Simulation summary

At the PBE level, a neutral vacancy on the O sublattice (site 1 of 4) in O₁₆Sr₂Zr₇ (R-3) (relative to the pure elements, supercell of 25 atoms) (remark: doubtful: it includes the strain energy of another functional's geometry) shows a formation energy of 6.57 eV.

According to MACE-MPA-0+D3(BJ) (machine-learned potential), a neutral vacancy on the Zn sublattice (site 1 of 3) in ordered Mg₀.₂₅Zn₀.₇₅O (P3m1) (relative to the pure elements, supercell of 32 atoms) has a formation energy of 4.67 eV.